Crystal, Method, Remark, Migration barrier of the pair of substitutional Ti and a vacancy on Rh sites (along [310]) [eV], Migration barrier of the pair of substitutional Ti and a vacancy on Rh sites (along [-130]) [eV]
"Ti GB diffusion, Σ5 (001) twist boundary in fcc Rh", r2SCAN meta-GGA, this method missed its lab check, 0.71, 0.73